Crystal & Symmetry & Theory & Energy relative to competing phases [meV atom⁻¹] \\
\hline
Cr2Si5O12 & P1, no. 1 & r²SCAN+U & 89 \\
VRuO5 & P2/c, no. 13 & r²SCAN+rVV10 & 10 \\